Q: What does DFT (PBEsol) give for MnCu14Al (P4/mmm, no. 123)?
A: The B0 is 159 GPa.

Task: estimate the DFT (PBEsol) result for CdLa5S8 (I-4).
Answer: B0 73 GPa